First-principles data

| formula | space group | case | theory | remark | result |
|---|---|---|---|---|---|
| isolated Cu adatom on 2 ML of pseudomorphic Pt on Ru(0001) | - | - | transition-state theory on PBEsol with r²SCAN+rVV10's prefactor | not checked against measurements; the added element's arrangement is assumed; only a scale, as the barrier is under 3 kT | adatom hop rate per path along the easy diffusion direction at 400 °C 1.5e+11 s⁻¹ |
| NaCl-type zirconium monophosphide | - | (111) top surface, current in that plane and perpendicular to [10-1], single crystal with fully diffuse surfaces | r²SCAN + a Boltzmann size-effect model | not checked against measurements; its bulk resistivity comes from a calculation that missed its lab check | resistivity of a 5 nm wide square wire at 295 K 47.4 μΩ·cm; resistivity of a 10 nm wide square wire at 295 K 36.9 μΩ·cm; resistivity of a 20 nm wide square wire at 295 K 32.0 μΩ·cm |
| θ-Al2O3 | C2/m | vacancy of Al next to a vacancy of O, charge +2, spin 3/2, on the Al site with 4 O at a mean 1.77 Å and the O site with 3 Al at a mean 1.83 Å, about Cs symmetry, nucleus: Al with 6 O at 1.85 to 2.02 Å, 1.91 Å from the atom with the most spin, mean of 2 alike | HSE | the ground state is unsure; the isotropic part lacks core polarization | ²⁷Al Fermi contact coupling A_iso -7.90 MHz; ²⁷Al anisotropic hyperfine constant b (A∥ = a + 2b) 0.41 MHz |
| clean Cu(111) surface | - | (cyclopentadienyl)tris(dimethylamido)hafnium adsorbed on a full inhibitor layer of methanethiol (bound by MeSH → CH3S* + ½ H2; 6.1 per nm²), 1.48 nm² cell, gas at 10 Pa | transition-state theory on rev-vdW-DF2//r²SCAN+rVV10 | not checked against measurements; with estimated vibrations | lg θeq for molecular adsorption at 250 °C, with no reactions considered -10.0 |
| single Au adatom on TiN(111) with 1 ML of O occupying the sites of the next N layer | - | - | transition-state theory on rev-vdW-DF2 | the same calculation in r2SCAN+rVV10 missed its lab check on barriers; the adatom is metastable, as it's lower once it enters or rearranges the surface; an idealized termination; the prefactor is assumed, and may be tenfold off | adatom hop rate per path along the easy diffusion direction at 25 °C 3.4e+10 s⁻¹; adatom hop rate per path along the easy diffusion direction at 100 °C 1.2e+11 s⁻¹ |
| gallium- and chlorine-doped TiO2 anatase (1 Ga in place of titanium and 1 Cl in place of oxygen in 8 formula units) | - | lowest arrangement found, stress-free, space group P1 | HSE06 on r²SCAN+rVV10 geometries | not checked against measurements | calculated Eg 4.04 eV |
| ordered Hf0.5Zr0.5O2 | P-1 | point defect Ti_Hf, an ordered alloy | r²SCAN with HSE06 band edges | such peaks were too low in GaN; this method missed its lab check on levels | emission peak energy for radiative hole capture in charge state -1 3.12 eV |
| Mo(NH)(PF3)4 bound to the (001) face of β-Mo2N terminated by both molybdenum and nitrogen | - | - | r²SCAN+rVV10//rev-vdW-DF2 | the same calculation in rev-vdW-DF2 missed its lab check; some starts fell apart, so it may be short-lived | ΔEf (vs. Mo(s), HF(g), PH3(g), NH3(g), H2(g)) -11.31 eV |
| ditantalum nitride | P-31m | F bound to the Ta vacancy | PBEsol on rescaled r²SCAN geometries | not checked against measurements | log10 of the vacancy concentration per host atom required to trap 50% of the F at 100 °C -36.3; log10 of the vacancy concentration per host atom required to trap 50% of the F at 400 °C -20.4; log10 of the vacancy concentration per host atom required to trap 50% of the F at 800 °C -13.0 |
| BaCd11 | I41/amd | r2SCAN structure | PBEsol + Boltzmann transport with a constant relaxation time | the same calculation in r2SCAN missed its lab check on Hall coefficients for a constant mean free path; the mean Hall coefficient's sign depends on the scattering that is assumed | ordinary Hall coefficient for B ∥ a and ωcτ ≪ 1 at 295 K (RH < 0 for electrons) -1.39 ×10⁻¹⁰ m³/C; weak-field ordinary Hall constant at 295 K for a c-axis field (positive if hole-like) -4.43 ×10⁻¹⁰ m³/C; direction-averaged ordinary low-field Hall coefficient RH at 295 K (negative for electrons) -2.40 ×10⁻¹⁰ m³/C |
| amorphous HfO2 with 6.7 OH per nm² | - | reaction O-H* + Hf(NMe2)4 → O-Hf(NMe2)3* + HNMe2 (Hf(NMe2)4 = tetrakis(dimethylamido)hafnium) at a full inhibitor layer of hexanethiol (bound by HexSH + OH* → C6H13S* + H2O; 4.2 per nm²), 1.19 nm² cell | r²SCAN+rVV10 | one patch of a glass that a learned potential made | reacting H···N separation at the transition state 1.46 angstrom; reacting Hf···O separation at the transition state 2.33 angstrom; reacting O···H separation at the transition state 1.12 angstrom; reacting Hf···N separation at the transition state 2.22 angstrom |
| non-crystalline In-Zn oxide of metal composition In:Zn = 1:3 | - | O atom (bonded to 1 In and 3 Zn; 2.87 Å from the defect) at interstitial H (charge -1; as H on metal; nearest metals Zn at 1.6 Å, Zn at 1.8 Å, Zn at 1.8 Å, Zn at 2.5 Å and Zn at 3.3 Å) | r²SCAN | not checked against measurements; a learned potential made the glass; usually not the lowest form at this charge; without the cell's charged background, about 0.2 eV higher per unit of positive charge; with the core hole its sign may differ | initial-state chemical shift of the O 1s binding energy from its mean in the defect-free film 0.14 eV; change in the atom's initial-state O 1s binding energy on introducing the defect 0.00 eV |
| wurtzite AlN with Y on 16.7% of the cation sites | - | (0001) film at +1% biaxial strain, one quasi-random Al40Y8N48 cell, single domain | r²SCAN+rVV10 | not checked against measurements | e33 1.97 C/m²; e31 -0.68 C/m²; e15 -0.32 C/m²; e31,f -1.51 C/m² |
| monoclinic P21/c HfO2 with 12.5% cation-site Al doping and 3.12% of O sites vacant for charge compensation | - | clamped to the polar phase's (111) plane at 0% biaxial strain, in its own lowest orientation, one quasi-random Hf28Al4O62 cell | r²SCAN+rVV10 | - | cell volume normalised by the number of cation sites 34.33 Å^3; mean in-plane stress (tensile positive) 3.1 GPa |
| gas-phase reaction Si(NEt2)(OMe)3 → Si(NEt2)(OMe)2 + OMe | - | - | ωB97M(2)//PBE0-D3(BJ) | not checked against measurements | BDE_298 513.1 kJ/mol |
| 4H-SiC | P63mc | Ca on Si's site, 4H polytype, quasi-cubic (k) Si site, charge -2, no free-carrier scattering, averaged over directions | HSE06 (partly with r²SCAN force constants) + T-matrix and Boltzmann transport | the same calculation in r2SCAN missed its lab check on dopants that give free carriers; the defect's scattering is probably a little low; from a small supercell, whose images affect the defect strongly | critical defect concentration for a 10% drop in κL at 300 K 1.9e+18 cm⁻³; critical defect concentration for a 50% drop in κL at 300 K 5.3e+19 cm⁻³ |
| amorphous In-Ga-Zn-O (In:Ga:Zn = 4:2:3) | - | O atom (bonded to 1 Ga and 2 Zn; 2.81 Å from the defect) at interstitial H (charge -1; as a hydroxyl; nearest metals In at 2.6 Å, In at 2.7 Å, In at 2.8 Å, In at 2.8 Å and Zn at 3.1 Å) | r²SCAN | not checked against measurements; a learned potential made the glass; it may ionize in a larger cell; metals trap two of the electrons, and in HSE06 such forms are almost never as stable as charge +1; includes a lasting rearrangement of the glass; without the cell's charged background, about 0.2 eV higher per unit of positive charge; with the core hole its sign may differ | initial-state chemical shift of the O 1s binding energy from its mean in the defect-free film -0.21 eV; change in the atom's initial-state O 1s binding energy on introducing the defect -0.12 eV |
| gas-phase silylation Si(CH3)3(N(CH3)2) + SiH4 → CH3N(CH3)Si(CH3)2SiH3 + CH4 | - | - | transition-state theory with Eckart tunneling on CCSD(T)//ωB97X-D3(BJ) | not checked against measurements | log10 rate constant (cm3 molecule-1 s-1, 100 °C, high-P limit) -57.8; log10 rate constant (cm3 molecule-1 s-1, 200 °C, high-P limit) -48.5; log10 rate constant (cm3 molecule-1 s-1, 300 °C, high-P limit) -42.4; log10 rate constant (cm3 molecule-1 s-1, 400 °C, high-P limit) -38.1 |
| hydrogenated amorphous silicon-carbon alloy (a-SiC:H) with 42 at.% H (model composition Si40C44H60) | - | reaction Si-CH3 + H2 → Si-H + CH4 of one molecule with one Si-CH3 bond, mean over 3 typical bonds | r²SCAN on r²SCAN+rVV10 geometries | barely checked against measurements; the glass is a bond-switching model; probably about 0.2 eV too low, to judge by coupled cluster on molecules | energy of the transition state with respect to the separated reactants (free molecule and glass) 3.03 eV; barrier height from the molecule's lowest-energy configuration adjacent to the bond 2.84 eV |
| amorphous InGaZnO4 (cooled at 3 K/ps) | - | Ga atom (with a share of the trapped electrons; neighbours O at 1.86, 1.98 and 2.09 Å; nearest metal Zn at 2.53 Å; 1.61 Å from the defect) at an O vacancy (charge 0; the missing O was bonded to 2 Ga and 1 Zn; nearest metals Zn at 1.4 Å, Ga at 1.6 Å, Ga at 2.6 Å, Ga at 3.2 Å and Zn at 3.5 Å) | HSE06 on r²SCAN geometries | such values missed their lab check; a learned potential made the glass | ⁷¹Ga quadrupole coupling C_Q (eQV_zz/h) -30.7 MHz; ηQ 0.81 |
| amorphous In-Ga-Zn-O (In:Ga:Zn = 2:1:3) | - | In atom (bonded to 6 O at 2.07 to 2.36 Å), defect-free, quenched sample 1 | HSE06 on r²SCAN geometries | such values missed their lab check, which had only other elements; a learned potential made the glass | ¹¹⁵In NQCC (C_Q) -232 MHz |
| gaseous La(iPrCp)2⁺ | - | rearranged, cation of: bis(isopropylcyclopentadienyl)lanthanum | ωB97M-V//ωB97X-D3(BJ) | - | ground-state multiplicity 1 |
| Si3≡Si• dangling bond near the HfSiO4/Si(001) interface | - | 0.6 Å into the Si from interface 1, the upper (001) face of Si against HfSiO4, total charge 0, reaction: Si• + HF → Si-F + H | HSE | one path at one site in one model; the released atom ends up bonded, not free; not checked against measurements | initial-state energy relative to the isolated neutral dangling bond and gas-phase HF -0.30 eV; EFS relative to neutral DB + HF(g) 0.51 eV; ΔE_rxn (separated reactants → separated products) 0.48 eV |
| isolated neutral Mo–W atom pair | - | lowest electronic state found, classical scattering by the repulsive part of the potential, Mo striking W at rest, by laboratory energy | scalar-relativistic r²SCAN | not checked against measurements | −(1/N)(dE/dx)_n at E = 152 eV 318 eV Å²; −(1/N)(dE/dx)_n at E = 457 eV 655 eV Å²; −(1/N)(dE/dx)_n at E = 1522 eV 1310 eV Å²; −(1/N)(dE/dx)_n at E = 4566 eV 2200 eV Å² |